At the RPBE//rev-vdW-DF2 level, the surface reaction AlH(CH3)2Br_ads → Al(CH3)2Br_ads + H_ads on Al3Sc(111), Al/Sc termination (remark: this method puts whole depositions too far uphill) shows a ΔE of reaction with adsorbates at infinite separation of -0.25 eV.

At the harmonic transition-state theory on optB88-vdW//rev-vdW-DF2 level, the reaction Rh(C2H4)2(Cp)* → Rh(C2H4)2* + (Cp)* on Al/Rh-terminated RhAl(110) (remark: the same calculation in rev-vdW-DF2 missed its lab check on barriers; the saddle is mainly another motion than the bond's breaking) shows a base-10 logarithm of the forward reaction rate constant in s⁻¹ at 200 °C of 1.6, a base-10 logarithm of the forward reaction rate constant in s⁻¹ at 300 °C of 3.5, a base-10 logarithm of the forward reaction rate constant in s⁻¹ at 400 °C of 4.8, a log10 of the reverse rate constant in s⁻¹ at 300 °C, per site at unit coverages of -10.0 and a log10 of the reactive sticking coefficient at 300 °C of -6.8.

At the a collision-limit estimate on ωB97M-V//PBE0-D3(BJ) level, the gas-phase reaction AsCl2I → AsCl2 + I (remark: not checked against measurements) shows a log10 of the upper-bound first-order rate constant (s⁻¹) in the high-pressure limit at 200 °C of -2.7, a log10 of the upper-bound first-order rate constant (s⁻¹) in the high-pressure limit at 300 °C of 0.6 and a log10 of the upper-bound first-order rate constant (s⁻¹) in the high-pressure limit at 400 °C of 2.9.

At the PBEsol (partly with r²SCAN force constants) + T-matrix and Boltzmann transport level, interstitial F in 3C-SiC (space group F-43m) (charge -1, no free-carrier scattering) (remark: the same calculation in r2SCAN missed its lab check on dopants that give free carriers; the defect's scattering is probably a little low; may not be converged in the phonon mesh) shows a defect concentration at which κ_latt(300 K) is 10% below its defect-free value of 1.2e+19 cm^-3 and a defect concentration at which κ_latt(300 K) is 50% below its defect-free value of 1.9e+20 cm^-3.

According to r²SCAN ΔSCF, the nearest metal to an H on metal at interstitial H (charge -1) in amorphous Ga-Zn-O with Ga:Zn = 2:1 (remark: not checked against measurements; a learned potential made the glass; most sites include a lasting rearrangement of the glass; most sites probably have a lower form) has an intersite spread in the chemical shift of the Ga 2p photoelectron binding energy (1σ, restricted to the 4 sites where that atom is Ga) of 0.31 eV.

According to r²SCAN + Boltzmann transport, IrAl(110) in the CsCl structure with 7.9 × 10^14 N atoms/cm², deposited at random and then annealed (arithmetic mean, n = 2 samples, simulation cell 101 Å² in area) (remark: this method missed its lab check on pure metals; a wider cell would probably scatter more) has a diffusivity of surface scattering, 1 - p (0 if perfectly specular) of 0.521, a resistivity increase due to surface scattering times film thickness, per surface, for thick films, averaged over the direction of current flow of 22.64 μΩ cm nm, a (ρ − ρ_bulk)·d per surface of a thick film, current parallel to [001] of 18.25 μΩ cm nm and a (ρ − ρ_bulk)·d per surface of a thick film, current parallel to [1-10] of 26.85 μΩ cm nm.

According to r²SCAN, a Ga atom (bonded to 4 O; 3.73 Å from the defect) at an O vacancy holding one H (charge -1; as H on metal; the missing O was bonded to 2 In and 2 Zn; nearest metals In at 1.5 Å, In at 2.1 Å, Zn at 2.5 Å, Zn at 2.6 Å and Ga at 3.9 Å) in low-density amorphous structure of InGaZnO4 at 5.24 grams per cubic centimetre (remark: such values missed their lab check; a learned potential made the glass; metals trap two of the electrons, and in HSE06 such forms are almost never as stable as charge +1) has a ⁷¹Ga QCC (C_Q) of 14.1 MHz and a ηQ of 0.31.

At the rev-vdW-DF2//r²SCAN+rVV10 level, the reaction [C4H9S]* + Mo(PhEt)2 → [C4H9S]Mo(PhEt)* + PhEt (Mo(PhEt)2 = bis(ethylbenzene)molybdenum) at a full inhibitor layer of butanethiol (bound by BuSH → C4H9S* + ½ H2; 5.9 per nm²) on clean (110) surface of molybdenum (1.54 nm² surface unit cell) (remark: not checked against measurements; from a constrained structure, not a true saddle; its electronic state is in doubt) shows an activation barrier relative to the adsorbed state of 8.44 eV.

At the optB88-vdW//rev-vdW-DF2 level, the reaction Ru(EtCp)(dmpd)* → Ru(CH3C(CH)CHC(CH2)CH3)(EtCp)* + H* on Ru(0001) precovered with 0.6 dmpd per nm² (1.59 nm² cell, dmpd: 2,4-dimethylpentadienyl) (remark: the same calculation in rev-vdW-DF2 missed its lab check on clean surfaces' barriers; any barrier to entering the layer is left out) shows an energy of the activated complex relative to the reactant in the gas phase of -0.66 eV.

At the transition-state theory on RPBE//r²SCAN+rVV10 level, the ligand transfer F* + AlCl(CH3)2 → Cl* + AlF(CH3)2, which hands Cl to a top Ga atom (originally bonded to 6 F) on GaF3 (01-12) facet at its site of sixfold coordination (surface unit cell of 2.01 nm²) (remark: r2SCAN+rVV10 missed its lab check on barriers; a higher saddle may lie on the way; a lower path may exist; the products lie above the transition state) shows a common logarithm of k in s⁻¹ from the starting state of the path, 150 °C of 0.7, a common logarithm of k in s⁻¹ from the starting state of the path, 250 °C of 3.0 and a common logarithm of k in s⁻¹ from the starting state of the path, 350 °C of 4.5.

According to ωB97X-D3(BJ), the transition state of the gas-phase silylation Ta(CH3)3Cl2 + SiH4 → Ta(SiH3)(CH3)3Cl + HCl (singlet path) has a r(H–Cl) for the bond being formed of 1.33 Å and a Mayer bond order between the bond-forming H and Cl atoms of 0.80.

According to PBE0-D3(BJ)/SMD//B3LYP-D4, OH⁻-induced splitting of Ga(OH)2(H2O)-OGa(OH)2(H2O) (Ga2O3 model cluster) at its Ga–O bond under aqueous conditions (hydrolysis reaction, 3 additional explicit waters, etchant concentration 1 mol/L) (remark: this method missed its lab check; the metal has fewer neighbors than in many solids, so may react far more easily than its film; the metal may hold too few waters; ωB97M-V's barriers on metals are below measured ones; forms with a further bridge, which can be much lower, were left out) has a maximum Gibbs energy rise from the reactants or any minimum to a later transition state at 25 °C of 30.5 kJ mol⁻¹ and a log10(k_Eyring/s⁻¹) per bond at 25 °C with 1 mol/L etchant of 7.4.

According to HSE06, P21/c monoclinic Hf0.5Zr0.5O2 with 3.12% Gd and 3.12% Sc cation-site substitution and 1.56% compensating O-site vacancies (stress-free, Hf15Zr15GdScO63 SQS supercell, one configuration) (remark: not checked against measurements; 4f levels left out) has a calculated band gap Eg (counting any defect levels) of 5.2 eV.

At the RPBE on r²SCAN+rVV10 geometries level, a shorted metal-ferroelectric-metal structure of Pca2_1 Hf0.5Zr0.5O2(001) with Mo(110) as top and bottom electrodes (film: ordered alloy of 8 cation planes, electrodes: bcc Mo strained to the film, interfaces: abrupt, single domain, P reference: cubic fluorite, added O at top interface: 1/2 per outermost cation, P direction: toward top interface) (remark: the same calculation in HSE06 missed its lab check) shows an n-type Schottky barrier with polarisation pointing away from the interface of 1.41 eV, an electron Schottky barrier height with polarization pointing toward the interface of 1.33 eV, a hole Schottky barrier height with polarization pointing away from the interface of 2.75 eV and a Schottky barrier for holes ΦBp (P toward the contact) of 2.83 eV.

At the RPBE//rev-vdW-DF2 level, surface-bound CHNH on silicon-terminated Mo5Si3(110) (remark: the same calculation in rev-vdW-DF2 missed its lab check) shows a formation energy w.r.t. CH4(g) + NH3(g) + H2(g) of 1.72 eV.

At the r²SCAN on r²SCAN+rVV10 geometries level, one Cl2 molecule in amorphous silicon oxyfluoride (SiOF) whose F atomic fraction is 7% (represented by Si36F8O68) (lowest-energy site in one cell, centered 2.72 Å from the nearest atom of the pristine glass, shortest contact Cl–O 2.97 Å) (remark: not checked against measurements; the glass is a bond-switching model) shows a binding energy of the dissolved species in the host (free gas as zero, negative if bound) of -0.11 eV.

At the LC-ωPBE-D3(BJ)/SMD//B3LYP-D4 level, aqueous Sn–O hydrolysis (cluster: Sn(OH)3-OSn(OH)3, model for: SnO2, reagent: H2O, assisting species: NH3) (hydrolysis reaction, 3 additional explicit waters, etchant concentration 1 mol/L) (remark: this method missed its lab check; the metal has fewer neighbors than in many solids, so may react far more easily than its film; the metal may hold too few waters; ωB97M-V's barriers on metals are below measured ones; forms with a further bridge, which can be much lower, were left out) shows a maximum Gibbs energy rise from the reactants or any minimum to a later transition state at 25 °C of 41.3 kJ mol⁻¹ and a log10(k_Eyring/s⁻¹) per bond at 25 °C with 1 mol/L etchant of 5.6.

According to PBE0-D3(BJ)/SMD//B3LYP-D4 with no outer waters and a literature proton hydration energy, the aqueous equilibrium [Ir(OH)5(H2O)]²⁻ ⇌ [Ir(OH)6]³⁻ + H⁺ (remark: the same calculation in ωB97M-V/SMD missed its lab check; the method's mean absolute error on like measurements is 4.1 log units) has a pK_a at 25 °C of 18.7.

According to rev-vdW-DF2, SiBr2(CH3)2 on the (110) surface of tungsten has a ΔE_ZPE upon adsorption of 0 eV, a net Bader charge of the adsorbate of -0.03 e, a work function change upon adsorption at one adsorbate per 1.14 nm² of -1.46 eV and a highest-frequency harmonic mode of the adsorbate of 3041 cm^-1.

According to ωB97M-V//ωB97X-D3(BJ), the gas-phase dissociation Ti(CH2SiMe3)Cl3⁺ → Ti(CH2SiMe3)Cl2⁺ (rearranged) + Cl (remark: not checked against measurements; the ion is at best metastable) has a ΔE of dissociation at 0 K of 1.74 eV.

At the HISS level, one F atom replacing one O atom in amorphous In-Ga-Zn oxide (In:Ga:Zn atomic ratio 1:4:1) (EF at the CBM, chemical potentials referenced to ½F2 and ½O2) (remark: a learned potential made the glass; not checked against measurements; some of its traps are shallow in r2SCAN, and may ionise in a larger cell) shows a formation energy standard deviation among defect sites, charge -1 of 0.36 eV.

According to rev-vdW-DF2, NH3(ads) → NH2(ads) + H(ads) on Ir(111) at a F precoverage of 7.8 nm⁻² (1.03 nm² surface supercell) (remark: not checked against measurements) has a ΔE of reaction with adsorbates at infinite separation of 1.20 eV.

At the HSE06 (relaxed in HSE06) level, one Cl atom replacing one O atom in amorphous In-Ga-Zn oxide (In:Ga:Zn atomic ratio 1:1:2) (average over sites) (remark: a learned potential made the glass; not checked against measurements; the sites that gave a value needn't be typical) shows a ΔE_rxn of O vacancy filling (½Cl2 reference, charge 0 → +1, EF = EC, negative when favored) of -1.46 eV.

At the LC-ωPBE-D3(BJ)/SMD//B3LYP-D4 level, the aqueous cleavage of the Si-Sb bond of SiH2(OH)-SbH2 (a cluster model of antimony-doped silicon) by HF (associative attack at 1 molar etchant, with 3 more water molecules included explicitly) (remark: this method missed its lab check) shows a maximum Gibbs energy rise from the reactants or any minimum to a later transition state at 25 °C of 55.1 kJ mol⁻¹ and a log10(k_Eyring/s⁻¹) per bond at 25 °C with 1 mol/L etchant of 3.1.